Calculated properties

wurtzite GaN (#186), substitutional silver on the gallium site (Ag_Ga), charge +1, spin 3/2, about C3v symmetry, nucleus: Ga with 4 N at 1.94 to 1.95 Å, 3.23 Å from the atom with the most spin, mean of 3 alike by PBEsol on HSE06 geometries => ⁶⁹Ga quadrupole coupling constant 8.85 MHz, ∫(ρ↑ − ρ↓) dV over the atom's Voronoi cell 0.003 electrons
monoclinic Ga2O3, chlorine–nitrogen defect pair (Cl_O–N_O), charge +1, spin 1/2, on the O site with 3 Ga at a mean 1.91 Å and the O site with 3 Ga at a mean 1.87 Å, about C1 symmetry, nucleus: Ga with 1 N at 1.93 Å, 4 O at 1.93 to 2.12 Å and 1 Cl at 2.41 Å, 1.93 Å from the atom with the most spin by r2SCAN on HSE06 geometries => ⁶⁹Ga quadrupole coupling constant -29.7 MHz, ∫(ρ↑ − ρ↓) dV over the atom's Voronoi cell -0.006 electrons